Simulation summary

Crystal; Space group; System; Method; Remark; Formation enthalpy [eV atom⁻¹]
MoSTe; R3m; -; r²SCAN+D3(BJ); -; -0.63
NiAuPtFe; Pmmm; -; PW91; not the ground state; -0.02
Ta2HfC3; P-3m1; -; MACE-MPA-0 (machine-learned potential); -; -0.81
MoVTaC2; R3m; -; PET-OMAD-S (machine-learned potential); -; -0.47
CdI2; -; ultrathin sheet; DFT (LDA); -; -0.89
TaHfSi2; R-3m; -; DFT-PBEsol; -; -0.36
Sn2SbAuS5; P3m1; -; DFT-PBEsol; doubtful: it includes the strain energy of another functional's geometry; -0.20
GaSe; -; ultrathin sheet; DFT-PBEsol; -; -0.54
CsSbO2; C2/c; -; DFT-PBEsol; -; -1.59
Ti3WSi2Ge2; Pm; -; AM05; doubtful: it includes the strain energy of another functional's geometry; -0.42
Zr5SiSn3; P63/mcm; -; DFT-r2SCAN; -; -0.78
In2GaSb2As; P3m1; -; rSCAN; doubtful: it includes the strain energy of another functional's geometry; -0.23